First-principles data

r²SCAN predicts that an O atom (bonded to 2 In, 1 Ga and 1 Zn; 3.25 Å from the defect) at interstitial H (charge +1; as a hydroxyl; nearest metals Zn at 2.2 Å, Zn at 2.4 Å, Zn at 2.7 Å, In at 2.7 Å and In at 2.9 Å) in amorphous InGaZnO4 (remark: such values missed their lab check; a learned potential made the glass) has a ¹⁷O QCC (C_Q) of -2.69 MHz and a quadrupolar asymmetry parameter η_Q of 0.52.